Calculated properties

r2SCAN+rVV10 gives the (130) surface plane of IrRu₂ (space group Cmcm) a work function of 5.1 eV.

r2SCAN predicts that the (112̄0) surface plane of NZr₃ (space group P6₃22) has a work function of 3.3 eV.

r2SCAN predicts that the (100) surface plane of PdTe (space group P4₂/m) has a work function of 5.0 eV.

r2SCAN predicts that the (101) surface of Fe5Pt4 (space group I4/mmm) has a work function of 4.4 eV.

PBEsol gives the (101̄0) surface plane of CaHf₃N₄ (space group P6₃/mmc) a work function of 2.5 eV.

r2SCAN predicts that the (111) surface plane of ReW₃ (space group Fm3̄m) has a work function of 4.2 eV.

r2SCAN gives the (100) surface plane of half-Heusler NiSbZn (no spin) a work function of 4.3 eV.

r2SCAN gives the (120) surface plane of Pd₅Sn₂ (space group Ibam) a work function of 4.7 eV.

r2SCAN predicts that the (112̄8) surface plane of NiPSm (space group P6₃/mmc) (no spin) has a work function of 3.4 eV.

r2SCAN gives the (0001) surface of Pd3InGa2 (space group P6/mmm) a work function of 4.2 eV.

r2SCAN predicts that the (11-2) surface of HfZr5C4 (space group C2/m) has a work function of 3.4 eV.

r2SCAN+rVV10 predicts that the (101̄2) surface plane of Bi₃OTe₃ (space group P6₃/m) has a work function of 4.2 eV.

r2SCAN+rVV10 predicts that the (101) surface of BaIrAl3 (space group Imma) has a work function of 2.8 eV.

r2SCAN gives the (001) surface plane of CuPdY (space group Cmcm) a work function of 3.8 eV.

r2SCAN gives the (023) surface plane of AlC₂Hf₄ (space group Cmcm) a work function of 3.7 eV.

r2SCAN gives the (10-14) surface of Y2GeS (space group R-3m) a work function of 3.7 eV.

r2SCAN gives the (221) surface plane of L12 Al₃Hf a work function of 4.2 eV.

r2SCAN gives the (010) surface plane of Gd₄Mo₄O₁₁ (space group Pbam) a work function of 2.2 eV.

r2SCAN predicts that the (011) surface plane of Ba₂Pd₃ (space group Cmce) has a work function of 2.2 eV.

r2SCAN+rVV10 gives the (001) surface plane of AlMg₄ (space group C2/m) a work function of 3.8 eV.

r2SCAN gives the (102) surface plane of AuLa (space group Pnma) a work function of 2.9 eV.

r2SCAN+rVV10 gives the (311̄) surface plane of C₂SeU₂ (space group C2/c) a work function of 3.2 eV.

r2SCAN+rVV10 predicts that the (111) surface plane of C15 Bi₂K has a work function of 2.7 eV.

r2SCAN predicts that the (112̄1) surface plane of Hf₂NZr₆ (space group P3̄m1) has a work function of 3.4 eV.

r2SCAN predicts that the (110) surface plane of Cu3Au-type InNi₃ has a work function of 4.3 eV.

r2SCAN predicts that the (202̄5) surface plane of Ca₂CuPd₃ (space group R3̄m) has a work function of 3.2 eV.

r2SCAN gives the (211) surface of ErNiIr (space group Imma) (no spin) a work function of 3.8 eV.

r2SCAN gives the (11-2) surface of In5Se (space group C2/m) a work function of 4.0 eV.

r2SCAN gives the (017) surface plane of B₄Nb₃ (space group Immm) a work function of 4.1 eV. Experimentally, B4Nb3 (Immm) has a work function of 3.88 eV (extrapolated to 0 K from linear high-temperature dependence).

r2SCAN predicts that the (20-21) surface of Pr2CuGa3 (space group P6/mmm) has a work function of 3.7 eV.

r2SCAN gives the (100) surface of FeAl3Si2 (space group Pbcn) (no spin) a work function of 4.6 eV.

r2SCAN gives the (105) surface plane of Ru₅YZr₄ (space group P4/mmm) a work function of 4.0 eV.